detailed balance with unit sticking on RPBE//rev-vdW-DF2 predicts that HCOOH adsorbed on Mo(110) (remark: the same calculation in rev-vdW-DF2 missed its lab check on binding energies) has a log10 of the rate constant for desorption in s⁻¹ at 200 °C of 11.0, a log10 of the rate constant for desorption in s⁻¹ at 300 °C of 12.1 and a log10 of the rate constant for desorption in s⁻¹ at 400 °C of 12.9.
rev-vdW-DF2 predicts that an adatom of hydrogen on the (110)-oriented tungsten surface (H at 1.8 at./nm², strongest binding site) has a lowest of the three H normal-mode frequencies in a rigid host of 718 cm-1, a middle of the three vibrational frequencies of H (host atoms fixed) of 818 cm-1 and a H vibrational frequency (highest of three modes, frozen lattice) of 1187 cm-1.